Calculated properties

At the rev-vdW-DF2 level, C$_{2}$N$_{2}$ in Pbca (P = 2 GPa) shows a direction-averaged hole mass m$_{h}$ (harmonic mean) of 2.544 mₑ.